{"compound": "zincblende cadmium sulfide", "system": "F substitutional on S", "method": "r2SCAN meta-GGA", "shortest F–Cd bond length, q = +1 [Å]": 2.37, "Δr(F) from the lattice site, q = +1 [Å]": 0.48}
{"compound": "wurtzite cadmium selenide", "space_group": "P63mc, hexagonal", "system": "F substitutional on Se", "method": "DD-RSH-CAM", "shortest F–Cd bond length, q = +1 [Å]": 2.35, "Δr(F) from the lattice site, q = +1 [Å]": 0.56}